adsorbate-free Mo (110) facet, C atom (in C12H11Mo; bonded to H, 2 C and Mo, and to Mo of the surface; C-C 1.43 to 1.47 Å, C-Mo 2.47 Å, C-surface Mo 2.70 Å) of reacted Mo(C6H6)2 (split into C12H11Mo (on Mo) and H (on Mo)), coverage 0.89 per nm² / RPBE ΔSCF on r2SCAN+rVV10 geometries (remark: its lab check passed, but had no case like this; other products may be lower) / C 1s core-level binding energy relative to EF (calibrated against one experimental peak) 284.26 eV
a-In-Ga-O (cation ratio In:Ga = 3:1), O atom (bonded to 4 In; 2.69 Å from the defect) at interstitial H (charge +1; as a hydroxyl; nearest metals Ga at 2.3 Å, In at 2.6 Å, In at 2.8 Å, In at 3.0 Å and In at 3.0 Å) / HSE06 on r2SCAN geometries (remark: such values missed their lab check; a learned potential made the glass) / C_Q(¹⁷O) 1.87 MHz
low-density amorphous InGaZnO4 (4.75 g/cm³), O atom (neighbours Ga at 1.84 Å (which has 5 O), Zn at 1.88 Å (4 O), In at 2.09 Å (5 O); 2.75 Å from the defect) at interstitial H (charge -1; as H on metal; nearest metals In at 1.9 Å, In at 1.9 Å, Ga at 3.2 Å, Ga at 3.2 Å and Zn at 3.3 Å) / HSE06 ΔSCF on r2SCAN geometries (remark: not checked against measurements; a learned potential made the glass; usually not the lowest form at this charge; includes a lasting rearrangement of the glass; without the cell's charged background, about 0.2 eV higher per unit of positive charge) / XPS chemical shift ΔEb of the O 1s level relative to its mean in the defect-free film -0.81 eV
YNi4As2 (yttrium nickel arsenide) (P42/mnm), r2SCAN structure / LAK + Boltzmann transport with a constant mean free path (remark: the same calculation in r2SCAN missed its lab check; a component's sign depends on the scattering that is assumed) / ordinary low-field Hall coefficient RH for B ∥ a at 295 K (negative for electrons) -1.00 ×10⁻¹⁰ m³/C / 295 K low-field ordinary Hall coefficient (B along c, electrons negative, holes positive) 3.15 ×10⁻¹⁰ m³/C / ordinary Hall coefficient R0 in the weak-field limit at 295 K, averaged over directions (negative for electron-like carriers) 0.380 ×10⁻¹⁰ m³/C
CH3Cl adsorbed on Si-terminated ZrSi2(021) (axes c < a < b) / r2SCAN+rVV10//rev-vdW-DF2 (remark: the same calculation in rev-vdW-DF2 missed its lab check on binding energies) / harmonic-oscillator adsorption free energy at 10 Pa, 200 °C 0.64 eV / harmonic-oscillator adsorption free energy at 10 Pa, 300 °C 0.85 eV / harmonic-oscillator adsorption free energy at 10 Pa, 400 °C 1.07 eV
anatase (TiO2)_8 containing 1 substitutional Hf at Ti positions, (101) film at +2% biaxial strain, space group P1, the ideal anatase cell's axes, single domain at 0 K and fixed strain / DFT (LDA) (remark: the same calculation in r2SCAN+rVV10 missed its lab check; the cell is polar, so this may be a frozen ferroelectric's response) / lowest principal static dielectric constant 25.6 / median eigenvalue of the static permittivity tensor εs 51.0 / largest principal zero-frequency dielectric constant 318
polar o-phase (Pca21) HfO2 (001) film with 6 layers of metal ions and vacuum on both sides, polar axis c, 1×2 cell, with 2 × (OH⁻ added on the positive face and H⁺ added on the negative face), doped with 1 Nb for Hf and 1 N for O per 52 Å² cell, dopants in the outermost cation layer at the polarization's negative face / PBEsol on r2SCAN+rVV10 geometries (remark: not checked against measurements) / solution energy (taking up monoclinic NbON and giving off monoclinic HfO2) -0.523 eV per Nb
structurally rearranged OH-functionalized amorphous Al2O3 surface following OH-to-F ligand exchange at 1.8 nm⁻², 1.11 nm² cell / r2SCAN+rVV10 (remark: one patch of a glass that a learned potential made) / mean net atomic charge (Bader) before modification, surface Al that gains 1 added F neighbors 2.58 e / mean QTAIM (Bader) atomic charge of surface Al in the modified surface, 1 added F attached 2.59 e / mean Al–O back-bond length before modification, for back bonds that stay intact, surface Al bonded to 1 of the added F 1.795 angstrom / mean bond distance from surface Al carrying 1 added F to its back-bonded O neighbours, intact bonds, after modification 1.791 angstrom
o-hafnium oxide (Pca21), oxygen–hafnium divacancy (VO–VHf), charge -1, spin 1/2, on the O site with 3 Hf at a mean 2.10 Å, about C1 symmetry, nucleus: Hf with 8 O at 2.05 to 2.71 Å, 2.71 Å from the atom with the most spin / DFT-HSE06 (remark: this charge is never the stable one; the electron may be partly the host's own) / integrated spin magnetization in the atom's Voronoi volume -0.008 electrons / integrated p spin density inside the atomic PAW sphere -0.001 electrons / d-projected spin magnetization within the atom's PAW sphere -0.007 electrons
reaction Ru(MeCp)2* + O* → Ru(cyclo[C(CH2)CHCHCHCH])(MeCp)* + OH* on Ru(0001) / harmonic transition-state theory on r2SCAN+rVV10//rev-vdW-DF2 (remark: the same calculation in rev-vdW-DF2 missed its lab check on barriers) / common logarithm of the rate constant of the forward reaction in s⁻¹ per site, at 200 °C and unit coverages -2.1 / common logarithm of the rate constant of the forward reaction in s⁻¹ per site, at 300 °C and unit coverages 0.6 / common logarithm of the rate constant of the forward reaction in s⁻¹ per site, at 400 °C and unit coverages 2.5 / log10 of the reverse rate constant in s⁻¹ at 300 °C, per site at unit coverages -11.2
CHCCCH2CHC on Ir(111) / r2SCAN+rVV10//rev-vdW-DF2 (remark: the same calculation in rev-vdW-DF2 missed its lab check) / formation energy referenced to gas-phase CH4 and H2 6.13 eV
the intrinsic stacking fault on (111) in a random zinc-blende Ga0.25Al0.75P alloy, without segregation / DFT-r2SCAN / dilatation normal to the fault 0.023 angstrom
electron-induced dipolar dissociation of gaseous CF3CH2CH3 into H⁻ and CF3CH2CH2⁺, parent molecule: 1,1,1-trifluoropropane / PBE0-D3(BJ)//ωB97X-D3(BJ) (remark: not checked against measurements) / thermochemical threshold Eth(0 K) 12.42 eV
electron-induced dipolar dissociation of gaseous TeI2 into I⁻ and TeI⁺ / r2SCAN-D4//ωB97X-D3(BJ) (remark: not checked against measurements) / thermochemical threshold Eth(0 K) 6.82 eV
CH3C(CH2)CH3* dissociation to CH3C(CH)CH3* and H* on the Mo/N termination of β-Mo2N(001) / rev-vdW-DF2 (remark: this method missed its lab check) / ETS − EIS, with the adsorbed reactant as initial state 0.54 eV / energy of the activated complex relative to the reactant in the gas phase -0.89 eV
wurtzite-type GaN with yttrium substituted on 16.7% of the cation sites, stress-free, one quasi-random Ga40Y8N48 cell / DFT-r2SCAN (remark: not checked against measurements) / longitudinal sound velocity v33^D 7.12 km/s
reaction Ti(N(CH3)2)2Cl* + Al(CH3)2Cl2* → Ti(N(CH3)2)2(CH3)Cl* + Al(CH3)Cl2* on Al-terminated Al3Ti(110) / r2SCAN+rVV10//rev-vdW-DF2 (remark: the same calculation in rev-vdW-DF2 missed its lab check; only an estimate, as no saddle converged) / ETS − EIS, with the reactants adsorbed separately as the initial state 1.32 eV
amorphous mixed oxide of indium, gallium and zinc in the atomic proportions 10:1:1, random atom, defect-free / HSE06 ΔSCF on r2SCAN geometries (remark: not checked against measurements; a learned potential made the glass) / In 3d BE shift vs. the defect-free film's In mean (average of 8 sites) 0.05 eV / In 3d chemical shift with respect to the average In 3d binding energy in the defect-free film, lowest of 8 sites -0.15 eV / highest of 8 site-resolved indium 3d binding-energy shifts, with the indium mean in the defect-free film taken as zero 0.32 eV / In 3d ΔBE spread (1σ over 8 sites) 0.18 eV / site-averaged In 3d CLS in 5-fold oxygen coordination (4 sites, site BE minus mean In BE in the defect-free film) 0.14 eV / site-averaged In 3d CLS in 6-fold oxygen coordination (4 sites, site BE minus mean In BE in the defect-free film) -0.03 eV
C2H5* → CH3* + CH2* step on Si-terminated RhSi(011), MnP prototype, with b < a < c / RPBE//rev-vdW-DF2 / ETS − EIS, with the adsorbed reactant as initial state 2.40 eV
B + Mg system (two neutral atoms in free space), lowest electronic state found, classical scattering by the repulsive part of the potential, by centre-of-mass energy / scalar-relativistic Hartree-Fock (remark: not checked against measurements) / diffusion cross section at 100 eV 1.60 Å² / diffusion cross section at 300 eV 0.773 Å² / diffusion cross section at 1000 eV 0.299 Å² / diffusion cross section at 3000 eV 0.0965 Å²
antimony-doped SiGe (F-43m) with a dopant concentration of 7.3×10²⁰ atoms/cm³ (3.12% of the silicon replaced), ordered alloy, periodic array of neutral dopants, at the undoped r2SCAN lattice, no spin-orbit coupling / HSE06 on r2SCAN geometries (remark: not checked against measurements) / penetration of the Fermi level into the conduction band of the impurity-free host with as many electrons in a uniform positive background 0.244 eV
dissociative ionization of gas-phase C4H2 by electron impact to give CHCCC⁺ + H + 2e⁻, parent molecule: butadiyne / CCSD(T)//ωB97X-D3(BJ) / thermochemical threshold Eth(0 K) 15.84 eV
copper (110) (clean starting surface, added chlorine coverage 8.4 nm⁻²), recoil ejection of Cl from the surface, kick along the outward normal to the Cl atom, which has 2 Cl-Cu bonds to the surface and is outermost, 0.72 nm² cell at 0 K / DFT-r2SCAN (remark: this method missed its lab check on differences between elements' cohesive energies) / unrelaxed binding energy of Cl (cost of removal as a neutral atom, all atoms fixed) 3.50 eV
the first intermediate in the aqueous cleavage of the Si-Ge bond of SiH2(OH)-Ge(GeH3)3 (a cluster model of SiGe) by HF, 3 further explicit waters, etchant at 1 mol/L, associative path; at this point: adduct / ωB97M-V/SMD//B3LYP-D4 / Si–Ge(leaving group) Wiberg bond index 0.88 / net atomic charge of the silicon centre from intrinsic atomic orbitals 0.98 e / IAO-derived partial atomic charge on the Ge being displaced -0.19 e / WBI(Si–F, new bond) 0.36
amorphous Ga-Zn oxide (Ga:Zn = 5:1), O atom (bonded to 3 Ga and 1 Zn; 2.14 Å from the defect) at an O vacancy holding one H (charge -1; as H on metal; the missing O was bonded to 3 Ga; nearest metals Ga at 1.5 Å, Ga at 1.7 Å, Ga at 1.9 Å, Ga at 3.3 Å and Ga at 3.5 Å) / DFT-r2SCAN (remark: such values missed their lab check; a learned potential made the glass; metals trap two of the electrons, and in HSE06 such forms are almost never as stable as charge +1) / C_Q(¹⁷O) -2.35 MHz / η (EFG) 0.25
alpha-quartz SiO2 (P3221), interstitial Na, net spin 1 μB at charge 0 and 0 μB at charge -1, in a metastable form at charge 0 / DFT-r2SCAN (remark: one charge is never the lowest (negative U); one vibration describes it poorly; such barriers missed their lab check, and real ones can be far lower) / electron capture barrier Eb (classical, CCD, initial charge state q = 0) 0.02 eV / activation barrier for capture of an electron at charge 0, Marcus model 0.01 eV
gaseous HfH4, name: hafnium tetrahydride / binary-encounter-Bethe (BEB) theory on Hartree-Fock orbitals with an ωB97M-V threshold (remark: not checked against measurements; Hartree-Fock's electronic state may differ from DFT's) / maximum total electron-impact ionization cross section 6.94 Å² / electron energy at which the ionization cross section peaks 58 eV
antipolar orthorhombic (Pbca) HfO2 with Sb on 18.8% of the cation sites and compensating vacancies on 4.69% of the O sites, stress-free, one quasi-random Hf26Sb6O61 cell / r2SCAN+rVV10 (remark: not checked against measurements; a more distorted form of the stress-free antipolar phase is lower) / pseudocubic lattice parameter, shortest axis 5.032 angstrom / intermediate pseudo-cubic cell parameter 5.119 angstrom / longest pseudocubic lattice parameter 5.269 angstrom
formation of SiH3 and H2O from SiH4 and OH via gas-phase abstraction / ωB97M-V//ωB97X-D3(BJ) / ΔH of reaction at 298 K -102.6 kJ mol⁻¹ / Gibbs free energy change for the reaction at 100 °C and 1 bar -109.1 kJ mol⁻¹ / Gibbs free energy change for the reaction at 200 °C and 1 bar -110.9 kJ mol⁻¹ / Gibbs free energy change for the reaction at 300 °C and 1 bar -112.6 kJ mol⁻¹ / Gibbs free energy change for the reaction at 400 °C and 1 bar -114.2 kJ mol⁻¹
180°-twisted PtSe2 bilayer with AbC CbA stacking, under a vertical pressure of 2 GPa, sites lettered from the bottom, anions in capitals / DFT (LDA) (remark: not checked against measurements) / ΔE (ΔH) relative to AbC AcB stacking 281.94 meV per unit cell / interlayer distance between facing atomic planes 3.402 angstrom
wurtzite-type GaN with lutetium substituted on 33.3% of the cation sites, stress-free, one quasi-random Ga32Lu16N48 cell, lowest unconstrained path found for polarization reversal in 48 formula units / r2SCAN+rVV10 (remark: not checked against measurements) / ferroelectric switching energy barrier 71.9 meV per formula unit
zinc oxide, substitutional rhenium on the zinc site (ReZn) / DFT-r2SCAN (remark: this charge state isn't settled) / net atomic charge of Re from Bader analysis, defect charge state +2 2.28 e